Within rev-vdW-DF2, the band of the C-N stretch of N bonded to C and Mo (mixed with the Mo-N stretch of N bonded to C and Mo; the 3rd highest in wavenumber of 3 such; 2 modes per cell) at the reacting site after the step Si-H* + Mo(NtBu)2(NMe2)2 → Si-Mo(NtBu)2(NMe2)* + HNMe2 on Si(100)-(2×1)-H phase with all dimers doubly occupied as H–Si–Si–H (1.2 nm² cell) (remark: the product may have lower forms) is found to have a mean bond length ⟨r⟩ of the stretching bonds of 1.452 Å.

A Cr$_{\mathrm{Ga}}$ center in zinc-blende GaAs (charge -1, spin 2, about Cs symmetry, nucleus: Ga with 4 As at 2.43 to 2.47 Å, 3.99 Å from the atom with the most spin, mean of 2 alike) was studied in r2SCAN on HSE06 geometries (remark: the isotropic part lacks core polarization; in a test radical the isotropic part was over 25% off the all-electron value), where its A$_{iso}$(⁶⁹Ga) equals 40.6 MHz and its Ga-69 dipolar hyperfine constant A$_{dip}$ (A∥ = A$_{iso}$ + 2A_dip) equals 0.72 MHz.

the reaction HCO* → CH* + O* on Si-terminated Mo3Si(110) precovered with 17.7 Si per nm² (1.35 nm² cell) was studied in harmonic transition-state theory on r2SCAN+rVV10//rev-vdW-DF2 (remark: the same calculation in rev-vdW-DF2 missed its lab check on clean surfaces' barriers; the surface itself rearranges; an adsorbed state may be short-lived; the search may have missed a lower arrangement of the layer), where its lg(k$_{rev}$/s⁻¹) at 300 °C, site-normalised, unit coverages equals -9.1.

The reaction P-O + CH3OH → P-OCH3 + H-O of one molecule with one P-O bond in phosphosilicate glass (PSG) with P:Si = 1:8 (Si$_{32}$P$_4$O$_{74}$ model) (at one 1.59 Å bond picked for a low transition state, with the attacked P bonded to 4 O, and the leaving O to 1 P and 1 Si at an angle of 136° to the bond) was studied in r2SCAN+rVV10 (remark: the glass is a bond-switching model; the highest of 2 saddles; the H passes by way of another atom; a higher saddle may lie on the way), where its ZPE(TS) − ZPE(free gas) − ZPE(empty glass) equals -0.05 eV.

Ge impurity at the hcp-Ru Σ13(31$\bar{4}$0)[0001] STGB (substituting for Ru 0.7 Å from the boundary plane, one solute atom per 0.83 nm²) was studied in DFT (r2SCAN) (remark: this method missed its lab check), where its dopant or impurity segregation energy, bulk Ru substitutional site as zero (negative if trapped) equals -0.67 eV.

Within PBE0-D4//rev-vdW-DF2, solid Pb2(hmds)2(OiPr)2 (molecular crystal, space group P-1, 1 formula unit per primitive cell) (remark: the same calculation in rev-vdW-DF2 missed its lab check on differences between like compounds; melting and decomposition are ignored; this method overstates metal-organics' vapor pressures, on average over tenfold) is found to have a log10(p$_{vap}$/Pa) at 25 °C of -5.5, a log10(p$_{vap}$/Pa) at 150 °C of 1.5, a log10(p$_{vap}$/Pa) at 200 °C of 3.3, a log10(p$_{vap}$/Pa) at 250 °C of 4.7 and a sublimation temperature T$_{sub}$ at a vapour pressure of 1 mmHg of 439 K.

Within PBEsol on HSE06 geometries, La on Hf's site next to Si on Hf's site in HfO2 (Pca21) (charge 0, spin 1/2, about C1 symmetry, nucleus: La with 8 O at 2.32 to 2.90 Å, part of the defect, 4.54 Å from the atom with the most spin) (remark: a lower, rearranged state exists; the electron may be partly the host's own) is found to have a net unpaired spin inside the atomic Voronoi polyhedron of 0.009 electrons.

Within PBEsol on rescaled r2SCAN geometries, a freestanding [110]-oriented nanowire, 1.94 nm in diameter, of AlNi (Pm$\bar{3}$m) (102 atoms per repeat, as Al51Ni51) is found to have a DOS at E$_F$ of 0.491 states/(eV atom).

Within DFT (r2SCAN), one chlorine atom introduced into the amorphous Al$_{60}$Ti$_{40}$ structure (in one cell, at the highest saddle of the easiest endless path, with nearby atoms Ti 2.29, Ti 2.30, Ti 2.32, Al 2.39, Al 2.40 Å away) (remark: a learned potential made the glass) is found to have a Cl Bader charge of -1.31 e, an approximate partial volume of Cl of 23.5 Å³, a cell magnetic moment with Cl minus without Cl of -0.45 μ_B and a largest displacement magnitude among host atoms (on Al) of 1.04 Å.

Within transition-state theory on r2SCAN+rVV10 with RPBE's prefactor, a single Au adatom on 1.5% biaxially tensile-strained Co(0001) (remark: not checked against measurements) is found to have a single-path hopping rate in the most favourable direction at 25 °C of 1.7e+10 s⁻¹ and a single-path hopping rate in the most favourable direction at 100 °C of 3.8e+10 s⁻¹.

Within PBEsol ΔSCF on r2SCAN+rVV10 geometries, an N atom (in C6H17HfN3; bonded to 2 C and Hf, and to Si of the surface) of reacted Hf(NMe2)4 (split into C6H17HfN3 (on N and Si), H (on N) and C2H6N (on Si)) on clean β-Si$_3$N$_4$(10$\bar{1}$0) slab (coverage 0.76 per nm²) (remark: its lab check passed, but had no case like this; other products may be lower) is found to have a N 1s core-level binding energy (CLBE, from the surface's pre-adsorption vacuum level, aligned to one measured peak) of 405.86 eV and a N 1s core-level shift with respect to the substrate line of 2.20 eV.

Within DFT-PBEsol, the band of the O-H stretch of hydrogen-bonded OH bonded to two La (one mode per cell) at the reacting site before the step O-H* + HfCl4 → O-HfCl3* + HCl on hydroxylated h-La$_2$O$_3$(0001) (10.0 OH nm⁻²) (1.2 nm² cell) (remark: not checked against measurements; one of several forms of this termination) is found to have an absolute IR intensity A per cell (E-field perpendicular to the surface) of 8.3 km/mol.

Within hybrid DFT (HSE06), F on O's site next to F on O's site in θ-Al2O3 (C2/m) (charge -1, spin 1/2, on the O site with 3 Al at a mean 1.83 Å and the O site with 3 Al at a mean 1.79 Å, about C1 symmetry, nucleus: O with 3 Al at 1.75 to 1.90 Å, 3.06 Å from the atom with the most spin) is found to have a site-projected net spin of p character (PAW sphere) of 0.021 electrons.

An O atom (bonded to C and Si, and to W of the surface; one of 2 alike) of intact adsorbed Si(OEt)4 on pristine W(110) (coverage 0.88 per nm²) was studied in r2SCAN on r2SCAN+rVV10 geometries (remark: partly dissociated, with a bond stretched by over 18%; at best metastable, as a reacted form is lower), where its ground-state QTAIM charge of O equals -1.36 e, its q$_{Bader}$(O) with the core hole (hole charge included) equals -0.83 e, its change in adsorbate Bader electron population from the ground state to the core-hole state (overestimates electron transfer) equals 0.58 and its full span of initial-state O 1s XPS shifts within the set of like atoms (highest − lowest) equals 0.21 eV.

Within DFT (r2SCAN), the C-C pair (C off-centre on a vacant Ni site) in NiSi (Pnma) (MnP type structure, 96-site supercell, 1.56 Å apart, on lattice sites 2.65 Å apart, sharing no host neighbours, one C beside 3 Si, one C beside 3 Si and 1 Ni) (remark: not checked against measurements; may include binding to the vacancy beside C; the interaction reaches far, so further shells and periodic images may matter) is found to have a binding energy of the complex (positive if association is favoured) of 1.269 eV.

Within DFT-PBEsol, the band of the Si-O stretch of O bonded to Mo and Si (mixed with the Mo-O stretch of O bonded to Mo and Si; one mode per cell) at the reacting site after the step O-MoCl4* + H2S → O-MoCl3(SH)* + HCl (earlier: MoCl5 binds at O-H and loses Cl as HCl) on α-cristobalite SiO$_2$(101) slab bearing 4.9 single silanols (≡Si-OH) per square nanometer of surface (1.6 nm² cell) (remark: such values missed their lab check in r2SCAN+rVV10; the product may have lower forms) is found to have a harmonic frequency of 949 cm^-1.

The band of the bend of OH bonded to In and Zn (the higher in wavenumber of 2 such; one mode per cell) at the reacting site before the step O-H* + O-SiH2(NEt2)* → (O)2SiH2* + HNEt2 (earlier: SiH2(NEt2)2 binds at O-H and loses NEt2 as HNEt2) on amorphous InGaZnO$_4$ slab bearing 6.9 OH per square nanometer of surface (1.2 nm² cell) was studied in DFT-PBEsol (remark: not checked against measurements; one small patch, and a learned potential made the glass; rough, from few k-points), where its in-plane IR intensity per cell (x + y) equals 130 km/mol.

Within HSE06 ΔSCF on r2SCAN+rVV10 geometries, a C atom (bonded to 3 H and O) of intact adsorbed MeOH on bare 4H-SiC(11$\bar{2}$0) (coverage 0.93 per nm²) (remark: not checked against measurements; at best metastable, as a reacted form is lower; less sure, as electrons probably drifted into a level that the hole pulls down) is found to have a binding-energy shift of the C 1s XPS peak relative to C attached to 3 H and one O in gaseous methyl alcohol of -0.28 eV.

An O atom (of a hydroxyl; neighbours Ga at 1.90 Å (which has 4 O), Zn at 2.14 Å (4 O), Zn at 2.33 Å (4 O); H at 0.989 Å; 0.99 Å from the defect) at interstitial H (charge +1; as a hydroxyl; nearest metals Ga at 2.4 Å, Ga at 2.6 Å, Zn at 2.6 Å, Zn at 2.6 Å and Zn at 2.6 Å) in amorphous Ga-Zn oxide (Ga:Zn = 1:1) (1 eV broadening, energy scale calibrated to ZnO's measured peak) was studied in LAK with a full core hole on r2SCAN geometries (remark: not checked against measurements; a learned potential made the glass; includes a lasting rearrangement of the glass), where its oxygen K-shell absorption cross-section σ at the spectrum's only peak equals 1.44 Mb.

Within DFT (r2SCAN), an O atom (bonded to 2 Ga and 1 Zn; 3.73 Å from the defect) at interstitial H (charge +1; as a hydroxyl; nearest metals Ga at 2.4 Å, Ga at 2.5 Å, Ga at 2.5 Å, Zn at 3.0 Å and Ga at 3.1 Å) in amorphous Ga-Zn-O with Ga:Zn = 5:1 (remark: not checked against measurements; a learned potential made the glass; without the cell's charged background, about 0.2 eV higher per unit of positive charge; with the core hole its sign may differ) is found to have an initial-state O 1s core-level binding energy shift relative to the O average in the defect-free film of -0.08 eV and an initial-state O 1s core-level binding energy shift relative to the same atom in the defect-free structure of 0.03 eV.

Within DFT (r2SCAN), F-43m ZnTe with [Al_Zn] = 1.1×10²¹ cm⁻³ (6.25% of Zn sites) (periodic array of neutral dopants, at the undoped r2SCAN+rVV10 lattice, no spin-orbit coupling) (remark: the same calculation in HSE06 missed its lab check; the sampled k-points may miss some valleys) is found to have a Fermi level relative to the valence band maximum of 2.499 eV, an energy upshift ΔE of the fundamental absorption edge of 0.723 eV, an optical (conductivity) effective mass of electrons of 0.285 m₀ and an unscreened plasma frequency of 2.32 eV.

Within r2SCAN+rVV10, a single W adatom at a B step (with a triangular microfacet) of Ag(111) (remark: the adatom is metastable, as it's lower once it enters or rearranges the surface) is found to have an adatom energy at the step bottom relative to the terrace of -0.868 eV.

manganese at the symmetric [$\bar{1}$11] tilt boundary Σ7 (321) of fcc copper (substituting for Cu, 4.18 solute atoms per nm²) was studied in LDA + Landauer transport (remark: the same calculation in r2SCAN missed its lab check on pure metals' clean boundaries; the solute changed the boundary's structure; the functionals differ widely on the added resistance; what a magnetic solute adds depends strongly on the functional; may not be converged), where its increase in resistance-area product over the clean boundary equals 0.12 fΩ m², its areal resistance equals 0.272 fΩ m², its mean electron reflection probability equals 23.7 % and its Landauer conductance per unit area equals 0.8737 ×10¹⁵ S/m².

antipolar orthorhombic (Pbca) ZrO2 with Er on 6.25% of the cation sites and compensating vacancies on 1.56% of the O sites (clamped to the polar phase's (001) plane at +2% biaxial strain, in its own lowest orientation, one quasi-random Zr30Er2O63 cell) was studied in r2SCAN+rVV10, where its volume per cation equals 34.64 Å³ and its mean in-plane stress (tensile positive) equals 6.5 GPa.